DFT results

Compound, Space group, Theory, Formation energy [eV/atom]
SrLaSi4N7, P63mc, r2SCAN, -1.3
Ta3Au2, I4/mmm, r2SCAN, -0.2
Ti3Al5, "Pmmm, no. 47", r2SCAN, -0.5
ScAlCr2S6, "R3, no. 146", r2SCAN, -1.3
Mg2Zn3Ga3, "Pmmm, no. 47", r2SCAN, 0.0
grandidierite MgAl3SiO6(BO3), -, r2SCAN, -3.1
Tl2Ag2TiS4, "P42/mcm, no. 132", r²SCAN+rVV10, -0.7
BaCrWO6, "C2, no. 5", r²SCAN+U, -2.5
AuNb2Te4, "C2/m, no. 12", r²SCAN+rVV10, -0.4
La5SbSe4, Immm, r²SCAN+rVV10, -2.1
CsAgPuCl6, "P-31c, no. 163", r²SCAN+U, -1.8
Li2Sr2PuN4, "C2/m, no. 12", r2SCAN, -0.9
EuHfP2, R-3m, r2SCAN, -1.5
Sc6Rh2Pd, "Fmmm, no. 69", r2SCAN, -0.6
Hf2Pd2Cu2InGa, "P-4m2, no. 115", r2SCAN, -0.5
Sr2Au4In3Ge, "P-4m2, no. 115", r2SCAN, -0.6